Calculated properties

Formula	Space group	Functional	Result
C12H6Br4O4S	C2/c	r²SCAN+rVV10	ΔEf -0.20 eV per atom
V12WGe3	Pmmm	r2SCAN	imaginary part of the dielectric constant due to interband transitions at 3 eV 20; imaginary part of the dielectric constant due to interband transitions at 5 eV 10
BaPd3Sn2	P6mm	r2SCAN	shortest Pd–Sn distance 2.70 angstrom; shortest Ba–Pd distance 3.31 angstrom
Ca2UN3	Immm	r2SCAN	computed Eg^dir 1.10 eV; computed SOC-corrected band gap 0.84 eV
FrAuI3	I4/mmm	r²SCAN+rVV10	average QTAIM charge of Fr 0.85 e; average QTAIM charge of Au 0.06 e; average QTAIM charge of I -0.30 e
CuInTi4Se8	R3m	r²SCAN shifted to the HSE06 gap	refractive index in the long-wavelength limit 3.50; high-frequency dielectric constant ε∞ 12.3; refractive index n (λ = 589 nm) 3.23; birefringence in the long-wavelength limit 0.077; optical birefringence at 589 nm 0.368; energy at which direct absorption first reaches 1 per micrometre 1.16 eV
CaGa3Al4	P4/mmm	r2SCAN	imaginary part of the dielectric constant due to interband transitions at 3 eV 25; imaginary part of the dielectric constant due to interband transitions at 5 eV 4.3
ordered Na0.5Li0.5TiO2	P1	r²SCAN+U	shortest Ti–O distance 1.99 angstrom; shortest Li–O distance 2.18 angstrom; shortest Na–O distance 2.29 angstrom